Formula; Symmetry; Functional; Remark; Result
triclinic Cs2Ag2ZrSe4; P1, no. 1; GGA-PBEsol; -; formation enthalpy -0.88 eV/atom
rhombohedral CaAl2P2; R-3m, no. 166; DFT-LDA; doubtful: the gap is so narrow that the bands may be crossed or inverted; calculated direct band gap 1.549 eV